According to r2SCAN, C4N3Zr8 (C2/m) has an imaginary dielectric function ε2 (interband only) at 3 eV of 8.9 and an imaginary dielectric function ε2 (interband only) at 5 eV of 8.8. At the r2SCAN level, B2 MgAu (Pm-3m) shows an imaginary dielectric function ε2 (interband only) at 3 eV of 2.4 and an imaginary dielectric function ε2 (interband only) at 5 eV of 2.4. At the r2SCAN level, Ga2RuY (P2_1/m) shows an imaginary dielectric function ε2 (interband only) at 0.5 eV of 43, an imaginary dielectric function ε2 (interband only) at 0.75 eV of 37, an imaginary dielectric function ε2 (interband only) at 1 eV of 35, an imaginary dielectric function ε2 (interband only) at 1.25 eV of 26, an imaginary dielectric function ε2 (interband only) at 1.5 eV of 26 and an imaginary dielectric function ε2 (interband only) at 2 eV of 18. At the r2SCAN level, Sc4RhIr3 (I4/mmm) shows an imaginary dielectric function ε2 (interband only) at 3 eV of 6.3 and an imaginary dielectric function ε2 (interband only) at 5 eV of 20. According to r2SCAN, AuLa3Mg3Pt2 (P-62m) has an imaginary dielectric function ε2 (interband only) at 3 eV of 8.0 and an imaginary dielectric function ε2 (interband only) at 5 eV of 6.0. At the r2SCAN level, CaNbRh2 (P4/mmm) shows an imaginary dielectric function ε2 (interband only) at 0.5 eV of 27, an imaginary dielectric function ε2 (interband only) at 0.75 eV of 29, an imaginary dielectric function ε2 (interband only) at 1 eV of 36, an imaginary dielectric function ε2 (interband only) at 1.25 eV of 25, an imaginary dielectric function ε2 (interband only) at 1.5 eV of 17 and an imaginary dielectric function ε2 (interband only) at 2 eV of 19. According to r2SCAN, V4Rh5In (P4/mmm) has an imaginary dielectric function ε2 (interband only) at 0.5 eV of 67, an imaginary dielectric function ε2 (interband only) at 0.75 eV of 51, an imaginary dielectric function ε2 (interband only) at 1 eV of 47, an imaginary dielectric function ε2 (interband only) at 1.25 eV of 47, an imaginary dielectric function ε2 (interband only) at 1.5 eV of 42 and an imaginary dielectric function ε2 (interband only) at 2 eV of 35. At the r2SCAN level, PtSn8Y4 (Pmm2) shows an imaginary dielectric function ε2 (interband only) at 0.5 eV of 78, an imaginary dielectric function ε2 (interband only) at 0.75 eV of 46, an imaginary dielectric function ε2 (interband only) at 1 eV of 31, an imaginary dielectric function ε2 (interband only) at 1.25 eV of 27, an imaginary dielectric function ε2 (interband only) at 1.5 eV of 23 and an imaginary dielectric function ε2 (interband only) at 2 eV of 21. At the r2SCAN level, Y2ZrAu6 (C2/m) shows an imaginary dielectric function ε2 (interband only) at 0.5 eV of 93, an imaginary dielectric function ε2 (interband only) at 0.75 eV of 47, an imaginary dielectric function ε2 (interband only) at 1 eV of 29, an imaginary dielectric function ε2 (interband only) at 1.25 eV of 19, an imaginary dielectric function ε2 (interband only) at 1.5 eV of 16 and an imaginary dielectric function ε2 (interband only) at 2 eV of 17. According to r2SCAN, PdPtSi (Pnma) has an imaginary dielectric function ε2 (interband only) at 0.5 eV of 35, an imaginary dielectric function ε2 (interband only) at 0.75 eV of 26, an imaginary dielectric function ε2 (interband only) at 1 eV of 29, an imaginary dielectric function ε2 (interband only) at 1.25 eV of 32, an imaginary dielectric function ε2 (interband only) at 1.5 eV of 28 and an imaginary dielectric function ε2 (interband only) at 2 eV of 22. According to r2SCAN, MgNNi3 (Pm-3m) has an imaginary dielectric function ε2 (interband only) at 3 eV of 10 and an imaginary dielectric function ε2 (interband only) at 5 eV of 6.4. According to r2SCAN, Mg2PtAu (P4/mmm) has an imaginary dielectric function ε2 (interband only) at 3 eV of 5.7 and an imaginary dielectric function ε2 (interband only) at 5 eV of 3.4.